Simulation summary

* ZrNbFe₂ [Amm2, no. 38]: rSCAN theoretical E_gap 0.00 eV
* wurtzite AlN, under biaxial strain of -0.5% in the (10-10) plane: MEAM (force field) E_strain 0.492 meV/atom, direction-averaged in-plane stress σip (positive for tension) -1.507 GPa